DFT results

At the r2SCAN meta-GGA level, CsNa2LaI6 in R3 shows a total (electronic + ionic) dielectric constant of 7. At the GGA-PBEsol level, Mg1 P4 Si2 Zn1 in I4̄, #82 (remark: doubtful) shows a total (electronic + ionic) dielectric constant of 12. At the GGA-PBEsol level, F6 Hf1 Li1 Rb1 in P312, #149 shows a total (electronic + ionic) dielectric constant of 6. According to r2SCAN+D3(BJ), Ba1 Na2 Sb2 Sr1 in P4̄m2, #115 has a total (electronic + ionic) dielectric constant of 10. According to r2SCAN meta-GGA, Ag1 In2 Li1 Se4 in I4̄, #82 (keeping the NaLiIn₂Se₄ lattice) (remark: doubtful) has a total (electronic + ionic) dielectric constant of 10. According to GGA-PBEsol, Br5 K3 Na2 in C2/m, #12 (keeping the Na₂Tl₃Br₅ lattice) has a total (electronic + ionic) dielectric constant of 7. According to GGA-PBEsol, Cs2 La2 S1 Se3 in P3m1, #156 has a total (electronic + ionic) dielectric constant of 13. At the GGA-PBEsol level, K1 La1 Rb1 S3 Te1 Y1 in Pm, #6 shows a total (electronic + ionic) dielectric constant of 13. According to r2SCAN+D3(BJ), Rb2CdGeSe4 in I-42m has a total (electronic + ionic) dielectric constant of 8. According to GGA-PBEsol, Al1 Ba2 O6 Ta1 in Fm3̄m, #225 (keeping the Sr₂AlTaO₆ lattice) has a total (electronic + ionic) dielectric constant of 18. At the r2SCAN meta-GGA level, LT-ZrMo₂O₈ shows a total (electronic + ionic) dielectric constant of 12. At the r2SCAN meta-GGA level, Ba2 Ca1 S3 in P3̄m1, #164 shows a total (electronic + ionic) dielectric constant of 13. According to GGA-PBEsol, Cu1 Sc1 Si1 Te4 in I4̄, #82 (remark: doubtful) has a total (electronic + ionic) dielectric constant of 13. At the GGA-PBEsol level, Ag2AlGaS2Te2 in P1 (remark: doubtful) shows a total (electronic + ionic) dielectric constant of 11. According to r2SCAN meta-GGA, I1 La1 Na2 O6 in R3̄, #148 (-1% equibiaxial strain in (112̄0)) has a total (electronic + ionic) dielectric constant of 14. At the r2SCAN meta-GGA level, O7 Si2 Sr1 Ti1 in Cmcm, #63 (+0.75% axial strain in the [001] direction) shows a total (electronic + ionic) dielectric constant of 10. According to r2SCAN+D3(BJ), H1 N1 Sr1 in I4mm, #107 has a total (electronic + ionic) dielectric constant of 12. According to r2SCAN meta-GGA, Cd1 Ge1 S4 Sn1 Zn1 in Pm, #6 (remark: doubtful) has a total (electronic + ionic) dielectric constant of 18. At the r2SCAN meta-GGA level, La4 O12 Ti3 in R3̄, #148 (+2.25% biaxial (0001) strain at constant perpendicular cell length) shows a total (electronic + ionic) dielectric constant of 188. At the r2SCAN meta-GGA level, In4 S4 Se1 Te1 in Imm2, #44 (+1.5% shear, axes [010] and [001]) shows a total (electronic + ionic) dielectric constant of 8. According to GGA-PBEsol, Ba4As2HBr in R-3m (remark: doubtful) has a total (electronic + ionic) dielectric constant of 19. At the r2SCAN meta-GGA level, S1 Se3 Zn4 in Cm, #8 shows a total (electronic + ionic) dielectric constant of 9. At the r2SCAN+D3(BJ) level, Cd1 I4 Li2 in Cmmm, #65 shows a total (electronic + ionic) dielectric constant of 13. At the r2SCAN meta-GGA level, zinc blende MgSe (+2.4% biaxial (111) strain at constant perpendicular cell length) shows a total (electronic + ionic) dielectric constant of 7. At the r2SCAN meta-GGA level, Cl4 K2 Te1 in I4/mmm, #139 shows a total (electronic + ionic) dielectric constant of 7. At the r2SCAN meta-GGA level, F6 Ni1 Sr1 in R3̄m, #166 (remark: doubtful: two programs disagree under PBEsol) shows a total (electronic + ionic) dielectric constant of 9. According to r2SCAN meta-GGA, Ga2 Hf1 Mg1 O6 in R3, #146 (+2.4% axial strain in the [112̄0] direction) has a total (electronic + ionic) dielectric constant of 16. At the DFT-LDA level, I4 K2 Se1 in I4/mmm, #139 shows a total (electronic + ionic) dielectric constant of 9. At the GGA-PBEsol level, double perovskite Sr₂AlTaO₆ (+1% equibiaxial strain in (110)) shows a total (electronic + ionic) dielectric constant of 28. In the lab, unstrained Sr(Al0.5Ta0.5)O3 (cubic, Fm-3m) shows a static permittivity of 11.78 (ordered). According to GGA-PBEsol, Zn2Cd3S3Te2 in C2 (remark: doubtful) has a total (electronic + ionic) dielectric constant of 11. According to GGA-PBEsol, Hg1 Mg2 S5 Zn2 in I4̄m2, #119 (at 1.5 gigapascals) has a total (electronic + ionic) dielectric constant of 10. At the r2SCAN+D3(BJ)-ATM level, Fr1 Lu1 Se2 in R3̄m, #166 shows a total (electronic + ionic) dielectric constant of 12.